Computed values

With OFR2, we obtain for CoNi3 (space group Pmmn) (remark: doubtful: it includes the strain energy of another functional's geometry) a ΔHf of 0.01 eV per atom.